Simulation summary

compound, space group, system, method, remark, result, experiment
yttrium platinum borocarbide (YPt2B2C), No. 139, [001] axis strained uniaxially by -2%, HISS+SOC, -, electronic density of states near the Fermi level (within about 0.2 eV) 0.244 states/eV per atom, -
Ni2CoCuIn8, No. 89, -, r²SCAN+rVV10, -, formation energy -0.1 eV atom⁻¹, -
MgZr3Ir2NiIn2, Amm2, -, DFT-LDA, -, electronic density of states near the Fermi level (within about 0.2 eV) 0.605 states/eV per atom, -
PbGa2Te4, Cccm, -, GGA-PBEsol, -, mean atomic volume 31 Å³/atom, -
Pt2F5, No. 15, -, BEEF-vdW, doubtful: it includes the strain energy of another functional's geometry, formation energy -1.0 eV atom⁻¹, -
γ-elemental iron, -, [110] axis strained uniaxially by -1%, r²SCAN+SOC, -, magnetic moment per atom 2.8 μB per atom, "Fe (fcc, Fm-3m): saturation moment per atom 2.5 μB (film, metastable fcc, epitaxial, high-spin, lattice constant 3.65 A)"
Cs2Cu2Cd2Se3S, No. 8, [100] axis strained uniaxially by +0.75%, M06-SX, -, theoretical minimum direct energy gap 3.453 eV, -
tetragonal BiOBr, P4/nmm, -, TASK, -, conduction-band effective mass 0.38 m_e, -